Within r²SCAN+rVV10, Sc₅Sb₂Te₂ (Cmce, No. 64) is found to have an enthalpy of formation of -1.10 eV per atom. Within r²SCAN, Pd5Bi2 (C2/m) is found to have a net magnetic moment μ of 0.00 Bohr magnetons per atom. Cs₂SrF₄(100) (I4/mmm, No. 139) was studied in r²SCAN+rVV10, where its surface energy σ equals 0.35 J m-2. Within r²SCAN+rVV10, SrY₃Si₄ (Cmcm, No. 63) is found to have a shear elastic modulus of 59 GPa and an elastic modulus (E) of 142 GPa. DyMgB₅O₁₀ (P2₁/c, No. 14) was studied in r²SCAN, where its V/N equals 8.8 Å³/atom. D024 TiNi₃ was studied in r²SCAN+rVV10, where its B0 equals 221 GPa. Ti₂W₃N₅ (Amm2, No. 38) was studied in HSE, where its calculated band gap equals 0.00 eV. Within r²SCAN, Li₃CuAl₄Si₈O₂₄ (P2, No. 3) is found to have a ρ of 3.39 g/cm3, a signed distance to the hull of all other phases (positive above) of 32 meV/atom and a cohesion energy of 6.14 eV per atom.